formula & space group & system & theory & remark & result \\
\hline
monoclinic gallium(III) oxide & - & N interstitial (N_i), charge 0, spin 1/2, about C1 symmetry, nucleus: O with 3 Ga at 1.83 to 1.97 Å, 3.63 Å from the atom with the most spin & PBEsol on HSE06 geometries & - & a_iso(¹⁷O) -10.5 MHz; axial component of the ¹⁷O hyperfine tensor, (A∥ − A_iso)/2 -2.71 MHz; CQ(¹⁷O) 4.85 MHz; spin-up minus spin-down electron count in the atom's Voronoi cell 0.016 electrons \\
gaseous NH & - & name: imidogen & ωB97M-V//ωB97X-D3(BJ) & a ground state's spin is unsure & adiabatic ionisation energy 13.44 eV \\
2-atom Au cluster on α-cristobalite SiO2(101) at 4.9 F nm⁻² & - & no chemical reaction with the support & DFT (PBEsol) & the same calculation in r2SCAN+rVV10 missed its lab check & energy of the heaped or upright form less the flat-lying form -0.13 eV \\
aluminum & Fm-3m & B diffusing interstitially, P_B2H6 = P_H2 = 1 bar, hypothetical dilute solution with compound formation suppressed & RPBE + harmonic transition-state theory on rescaled r2SCAN geometries and vibrations & the same calculation in r2SCAN missed its lab check on diffusivities & log10 permeability in atoms/(m·s) at 100 °C -1.9; log10 permeability in atoms/(m·s) at 400 °C 11.6 \\
In-doped layered hexagonal AlN (16.7% of cation sites, layers held flat) & - & on a wurtzite-phase (0001) template at 0% epitaxial strain, single quasirandom Al40In8N48 supercell & DFT (PBEsol) & not checked against measurements & relative energy with respect to the wurtzite film 474.0 meV per formula unit \\
one Li atom on substrate-free monolayer 1H-WS2 with an isolated O_S point defect in the top S sublayer & - & - & rev-vdW-DF2 on r2SCAN+rVV10 geometries & the same calculation in r2SCAN+rVV10 missed its lab check & adsorption energy at the most stable site, relative to the isolated atom (positive = bound) 1.67 eV; saddle-point energy for passing through, measured from the free-atom limit 3.80 eV; lowest-energy-site energy with respect to an adatom on the pristine monolayer -0.38 eV; ΔETS for passing through the sheet (ref. adatom on pristine sheet) 5.09 eV \\
ZrCl4 on the (111) face of fluorinated bixbyite Y2O3 with 3.1 bridging F/nm² & - & molecularly adsorbed at 0.52 per nm² & r2SCAN+rVV10 & partly dissociated, with a bond stretched by over 18%; at best metastable, as a reacted form is lower in r2SCAN+rVV10 & Bader net charge on the adsorbed molecule or its fragments -0.36 e; ΔE_vac on adsorption 1.10 eV \\
bare (0001) face of beta-Si3N4 & - & surface Si atom (bonded to 3 N, and to P of the adsorbate; 0.3 Å below the adsorbate-free surface's top heavy atom) beside intact adsorbed PH3, θ = 0.67 nm⁻² & r2SCAN ΔSCF on r2SCAN+rVV10 geometries & its lab check passed, but had no case like this; the surface is metastable, as it has a lower form; at best metastable, as a reacted form is lower & Si 2p3/2 core-electron binding energy (CEBE) from the adsorbate-free substrate's vacuum level on a scale anchored to one measured line 106.74 eV; EB(Si 2p3/2) − EB(substrate Si 2p3/2) -0.07 eV; Si 2p3/2 core-level shift excluding final-state screening, relative to the same line of the substrate 0.03 eV; Si 2p3/2 final-state shift vs. the substrate line -0.10 eV \\
electron-impact dissociative attachment of SiCl3Br gas forming SiCl2Br and Cl⁻ & - & - & PBE0-D3(BJ)//ωB97X-D3(BJ) & not checked against measurements & 0 K thermochemical threshold energy 0.97 eV \\
B at the Σ11 (113)[1-10] symmetric tilt grain boundary in fcc Cu & - & one solute atom per 0.85 nm² & RPBE & the same calculation in r2SCAN missed its lab check & E_seg,min (from a bulk Cu interstitial site, negative if bound) -0.97 eV \\
gaseous Ru(acac) & - & name: (acetylacetonato)ruthenium & ωB97X-D3(BJ) & a ground state's spin is unsure & zero-point vibrational energy 3.092 eV \\
reaction Ir(acac)3* → Ir(CH3C(O)CC(CH3)O)(acac)2* + H* on Ir(111) precovered with 11.2 Al per nm² & - & 1.61 nm² cell, acac: acetylacetonate & RPBE//rev-vdW-DF2 & the surface itself rearranges; the layer rearranges into a higher form than its reference, and a lower one may exist; the search may have missed a lower arrangement of the layer & apparent activation barrier, referenced to the gas-phase reactant 1.89 eV; change in transition-state energy from the clean surface, with both energies relative to the gas -0.19 eV \\
an adatom of N on free-standing monolayer 2H-WS2 & - & - & r2SCAN+rVV10 & - & stable charge state at midgap Fermi level 0.00 e \\
phosphorus solute at the Σ11[1-10](113) symmetrical tilt grain boundary in face-centered cubic rhodium & - & 1 solute atom per 0.84 nm² & r2SCAN meta-GGA & this method missed its lab check & segregation energy at the most stable site, relative to a substitutional site in bulk Rh (negative = favorable segregation) -0.78 eV \\
amorphous In-Ga-Zn oxide (In:Ga:Zn = 2:2:1) & - & O atom (bonded to 2 In and 1 Ga at 1.85 to 2.16 Å), defect-free, quenched sample 2 & HSE06 on r2SCAN geometries & such values missed their lab check; a learned potential made the glass & ¹⁷O quadrupolar coupling constant C_Q 4.78 MHz \\
surface reaction cyclo[CH(CH2CH3)CH2CH2CH2CH2](ads) → cyclo[C(CH2CH3)CH2CH2CH2CH2](ads) + H(ads) on Mo(110) & - & - & RPBE//rev-vdW-DF2 & not checked against measurements & ΔE of reaction with adsorbates at infinite separation 0.25 eV \\
a 6-atom Au cluster on Ag(111) & - & lowest form found, unreacted with the surface & DFT (PBEsol) & the same calculation in r2SCAN+rVV10 missed its lab check; a larger cell may hold a lower, longer shape & cluster binding energy per atom vs. separated adatoms on the surface (positive = bound) 0.33 eV; detachment energy of one atom to an isolated adatom 0.56 eV; E_form per atom (vs. bulk metal) 0.42 eV; Eb/n relative to isolated gas-phase atoms (positive = bound) 3.32 eV; dissociation energy into adsorbed 4-atom and 2-atom clusters 0.91 eV; dissociation energy into adsorbed 3-atom and 3-atom clusters 0.89 eV \\
gas-phase reaction HfCpCl3 + HOSiH2OSiH2OH → Hf(OSiH2OSiH2OH)Cl3 + CpH & - & second reactant: a molecular model of a pair of neighbouring silanols; surface modeled: silica & r2SCAN-D4//ωB97X-D3(BJ) & not checked against measurements; the new group bends back onto the metal, which a surface may not allow & enthalpy change from reactants to products at 298 K -39.9 kJ/mol \\
reaction of adsorbed ScBr with adsorbed H to give adsorbed Sc and adsorbed HBr on Al/Sc-terminated Al3Sc(111) & - & - & harmonic transition-state theory on RPBE//rev-vdW-DF2 & no saddle, and the path may rise further & log10 of the forward reaction rate per site in s⁻¹ at unit coverages and 200 °C -15.0; log10 of the forward reaction rate per site in s⁻¹ at unit coverages and 300 °C -9.9; log10 of the forward reaction rate per site in s⁻¹ at unit coverages and 400 °C -6.3; log10 of the backward rate constant in site⁻¹ s⁻¹ at 300 °C and unit coverages 12.8 \\
free-standing single layer of 1T-HfSe2 with one adsorbed antimony atom & - & - & rev-vdW-DF2 & its spin or shape changed in this method; not checked against measurements & uncharged defect formation energy with solid antimony as the reservoir 2.02 eV \\
product complex (PC) for Hf(CH3O)4 + HCl → Hf(CH3O)3Cl + CH3OH (protolysis, gas phase) & - & calculated as a singlet & ωB97X-D3(BJ) & - & entropy with respect to the infinitely separated reactants (298 K, 1 bar) -134.4 J/(mol K); total Hirshfeld charge of the reactant 1 fragment 0.11 e \\
unsupported (010) nanosheet comprising 6 cationic layers of orthorhombic Pca21-Hf0.5Zr0.5O2 & - & c as the polar axis, Hf and Zr alternating plane by plane, each face of the 27 Å² slab cell carrying 1 × (NH instead of O) & r2SCAN+rVV10 & not checked against measurements; sensitive to the arrangement of H & interlayer separation Δz between cation planes 1 and 2 (plane 1 on the higher-vacuum-level side) 2.527 angstrom; interlayer separation Δz between cation planes 2 and 3 (plane 1 on the higher-vacuum-level side) 2.688 angstrom; interlayer separation Δz between cation planes 3 and 4 (plane 1 on the higher-vacuum-level side) 2.349 angstrom; interlayer separation Δz between cation planes 4 and 5 (plane 1 on the higher-vacuum-level side) 2.686 angstrom; interlayer separation Δz between cation planes 5 and 6 (plane 1 on the higher-vacuum-level side) 2.530 angstrom \\
IGZO & P2/m & Si substitutional on Ga (Si_Ga), cations ordered, energetically most favourable configuration at each charge & r2SCAN meta-GGA & not checked against measurements & minimum principal component of the elastic dipole tensor, charge state +1, Fermi level at the valence band maximum (positive for expansion) -7.3 eV; middle eigenvalue of the elastic dipole tensor, charge state +1, EF at the valence band maximum (positive for lattice expansion) -3.7 eV; highest elastic dipole principal value for the defect with charge +1, Fermi level at the top of the valence band (expansion positive) 4.5 eV \\
GaF3(01-12) at its fivefold site & - & top Ga atom (originally bonded to 5 F) carrying 1 NMe2 (the surface has 1 F fewer), 2.01 nm² cell & r2SCAN+rVV10 & a state may be metastable; a structure isn't fully relaxed; its electronic state is in doubt & QTAIM charge of the Ga atom 2.09 e; sum of the Bader charges of the ligands -0.37 e; outward relaxation of the Ga atom 0.53 angstrom; shortest gallium–surface bond length 1.90 angstrom; number of surface atoms still bonded to the Ga atom 5 \\